{"formula": "MgCd3Zn3O7", "sg": "Cm", "case": "ε_[001] = -0.8%, uniaxial", "xc": "revPBE+D3", "average electron effective mass [m_0]": 0.13}
{"formula": "InGa3Al2P6", "sg": "P3m1", "xc": "DFT (r2SCAN)", "average electron effective mass [m_0]": 0.40}
{"formula": "BiInO3", "sg": "C2/m", "xc": "vdW-DF-cx", "average electron effective mass [m_0]": 0.28}
{"formula": "BiGe2SbTe5", "sg": "P3m1", "xc": "PBE+rVV10L", "average electron effective mass [m_0]": 0.14}
{"formula": "Ag2VNbO6", "sg": "R3", "xc": "optB88-vdW", "remark": "doubtful", "average electron effective mass [m_0]": 1.92}
{"formula": "La2Y3LuO9", "sg": "Cm", "case": "(100) biaxial strain, ε = -1%", "xc": "DFT (PBE)", "average electron effective mass [m_0]": 1.15}
{"formula": "WMo3S8", "sg": "P-6m2", "xc": "r²SCAN+rVV10", "remark": "doubtful", "average electron effective mass [m_0]": 0.65}
{"formula": "SnGe3S4", "sg": "Pm", "xc": "DFT (PBE)", "remark": "doubtful", "average electron effective mass [m_0]": 0.25}
{"formula": "KHfAsCl2", "sg": "P-6m2", "xc": "DFT (PBE)", "remark": "doubtful", "average electron effective mass [m_0]": 1.43}
{"formula": "β-NaFeO2-type MgSiN2", "case": "applied [010]–[001] shear of +2.25%", "xc": "DFT (LDA)", "average electron effective mass [m_0]": 0.38}
{"formula": "LaScAl2O6", "sg": "P4/mmm", "case": "on the lattice of LaYAl2O6", "xc": "DFT (PBE)", "average electron effective mass [m_0]": 0.85}
{"formula": "PbCd5S2Se4", "sg": "Cm", "case": "ε_[010] = +0.75%, uniaxial", "xc": "DFT (LDA)", "average electron effective mass [m_0]": 0.18}
{"formula": "In8Se7S", "sg": "Cm", "xc": "PBE+D3(BJ)", "average electron effective mass [m_0]": 0.07}
{"formula": "Cu2AlGaSe4", "sg": "P-3m1", "xc": "PBE+U", "average electron effective mass [m_0]": 0.11}
{"formula": "HfZr3O8", "sg": "Pm", "xc": "DFT (PBE)", "average electron effective mass [m_0]": 1.77}
{"formula": "cubic LaAlO3", "sg": "Pm-3m", "case": "+1.6% biaxial strain in the (001) plane, other dimensions held", "xc": "DFT (PBE)", "average electron effective mass [m_0]": 0.59}